dmap adsorbed on Ni(111), dmap: 1-dimethylamino-2-propoxide
functional: rev-vdW-DF2
shortest bond from adsorbate O to surface Ni: 1.95 Å
shortest bond from adsorbate N to surface Ni: 2.18 Å
C-C bond length within the adsorbate: 1.52 Å
C-O bond length within the adsorbate: 1.44 Å
longest C-N bond length within the adsorbate: 1.49 Å